Calculated properties

CaAuIn2 in Cmcm, (041) surface / r²SCAN+rVV10 / WF 3.74 eV